Simulation summary

- As<sub>2</sub>Cu<sub>3</sub>O<sub>8</sub> (space group P-1), ε = -2.25% along [100], all other strain components zero: HSE06 (remark: not the ground state) mean nearest-neighbor separation 1.733 Å, shortest As nearest-neighbour distance 1.653 Å, distance from As to its farthest first-shell neighbor 1.712 Å
- AuCoPd<sub>2</sub>Sn<sub>2</sub> (space group P3m1): PET-OMat-S (machine-learned potential) (remark: without LO-TO splitting) ω<sub>max</sub>(Γ) 188 1/cm